Q: What does ωB97M-V/SMD//B3LYP-D4 give for the second intermediate in the aqueous cleavage of the Hf-O bond of Hf(OH)3-OTi(OH)3 (a cluster model of doped or mixed HfO2) by HF (3 further explicit waters, etchant at 1 mol/L, a path on which the metal first binds the new group; at this point: with the bond whole and a new group other than water on the metal)?
A: The Hf-O Wiberg bond order (bond to the leaving group) is 0.48.

Task: estimate the ωB97M-V/SMD//B3LYP-D4 result for the Hf(OH)$_{3}$-OHf(OH)$_{3}$ cluster model of HfO$_{2}$ in the second intermediate state of hafnium–oxygen bond scission by HF$_{2}$⁻ in water (4 further explicit waters, etchant at 1 mol/L, a path on which the metal first binds the new group; at this point: with the bond whole and a new group other than water on the metal).
Answer: Hf-O Wiberg bond order (bond to the leaving group) 0.51, intrinsic atomic orbital charge on the central Hf 1.79 e and intrinsic atomic orbital charge on the leaving O -0.83 e